Computed values

CCCC/Mo(321) by rev-vdW-DF2 (remark: this method missed its lab check) => formation energy (against CH4(g) and H2(g)) 4.35 eV